Crystal  Space group  System  Functional  Remark  Result
alpha-Al2O3  R-3c  interstitial H, charge -1, atom: O with 4 Al at 1.84 to 2.16 Å, 3.5 Å from the defect  r2SCAN meta-GGA  -  Bader charge of O (ground state) -1.67 e; change in the Bader charge of O (from the perfect crystal) 0.00 e
amorphous SiO2 with 4.1 OH per nm²  -  surface O atom (bonded to Si, and to B of the adsorbate; 2.3 Å below the adsorbate-free surface's top heavy atom) beside reacted BF3 (split into BF2 (on O) and F (on Si)), coverage 0.69 per nm²  r²SCAN on r²SCAN+rVV10 geometries  one small patch, and a learned potential made the glass; the surface is metastable, as it has a lower form; other products may be lower  Bader charge of O (ground state) -1.61 e; Bader charge of O (with the core hole, counting its charge) -0.89 e
HfO2(-111) (monoclinic, hydroxylated, 2.3 terminal OH nm⁻² + 2.3 bridging OH nm⁻²)  -  surface O atom (bonded to Hf, and to Ti of the adsorbate; accepting an H bond from O; level with the adsorbate-free surface's top heavy atom) beside the adsorbed product of the step O-H* + Ti(OiPr)4 → O-Ti(OiPr)3* + iPrOH, adsorbed at a surface density of 0.76 × 10¹⁴ per cm²  r²SCAN on r²SCAN+rVV10 geometries  the product may have lower forms  Bader charge of O (ground state) -1.15 e; Bader charge of O (with the core hole, counting its charge) -0.72 e
indium gallium zinc oxide (InGaZnO4)  P2/m, monoclinic  Ga-site vacancy (VGa), Ga/Zn row ordering, q = -3  r2SCAN meta-GGA  -  Bader charge of O (mean over 2 atoms 2.1 Å from the defect's centre) -1.25 e; Bader charge of O (mean over 2 atoms 2.2 Å from the defect's centre) -1.27 e; Bader charge of O (one atom 2.7 Å from the defect's centre) -1.29 e; Bader charge of Zn (mean over 2 atoms 3.0 Å from the defect's centre) 1.34 e; Bader charge of Ga (one atom 3.0 Å from the defect's centre) 1.93 e; Bader charge of Zn (mean over 4 atoms 3.3 Å from the defect's centre) 1.31 e
Cu2O  Pn-3m  vacancy of Cu next to interstitial H, charge 0, atom: O with 3 Cu at 1.85 Å, 1.3 Å from the defect  r2SCAN meta-GGA  -  Bader charge of O (ground state) -1.11 e; change in the Bader charge of O (from the perfect crystal) -0.01 e
rutile SnO2  P42/mnm  Ga on Sn's site next to Nb on Sn's site, charge 0  r2SCAN meta-GGA  -  Bader charge of O (mean over 2 atoms 1.3 Å from the defect's centre) -1.21 e; Bader charge of O (mean over 2 atoms 2.5 Å from the defect's centre) -1.27 e; Bader charge of O (mean over 2 atoms 2.6 Å from the defect's centre) -1.26 e; Bader charge of O (mean over 2 atoms 3.3 Å from the defect's centre) -1.29 e; Bader charge of O (mean over 2 atoms 3.5 Å from the defect's centre) -1.28 e; Bader charge of O (mean over 2 atoms 3.9 Å from the defect's centre) -1.29 e
AlN(10-10) with coadsorbed OH and H, one on each first-layer Al and N atom, respectively  -  surface O atom (bonded to 2 H and Al; donating an H bond to Cl, donating an H bond to O; 0.1 Å above the adsorbate-free surface's top heavy atom) beside reacted SiCl4 (split into Cl3Si (on O) and Cl (with no bond to the surface)), adsorbed at a surface density of 1.08 × 10¹⁴ per cm²  r²SCAN on r²SCAN+rVV10 geometries  the surface is metastable, as it has a lower form; other products may be lower  Bader charge of O (ground state) -1.47 e; Bader charge of O (with the core hole, counting its charge) -0.90 e
Si(100)-(2×1), with one H on each dimer atom  -  O atom (in C2H5O; bonded to C, and to Si of the surface) of reacted MeCHO (turned into C2H5O (with H from the slab, on Si)), coverage 0.85 per nm²  r²SCAN on r²SCAN+rVV10 geometries  other products may be lower  Bader charge of O (ground state) -1.39 e; Bader charge of O (with the core hole, counting its charge) -0.81 e; adsorbate's gain of Bader electrons with the core hole (which overstates the charge transfer) 0.22
Ir(111), with a quarter layer of O in fcc hollows (2×2)  -  O atom (bonded to Mo) of intact adsorbed MoO2Cl2, coverage 0.98 per nm²  r²SCAN on r²SCAN+rVV10 geometries  a bond of the surface opens  Bader charge of O (ground state) -0.76 e; Bader charge of O (with the core hole, counting its charge) -0.57 e; adsorbate's gain of Bader electrons with the core hole (which overstates the charge transfer) 0.88